{"compound": "PtTeCl", "space_group": "No. 131", "method": "r2SCAN+rVV10", "states at the Fermi level [per eV per atom]": 0.25}
{"compound": "La₆NiPt₂", "space_group": "No. 14", "method": "r²SCAN", "states at the Fermi level [per eV per atom]": 0.92}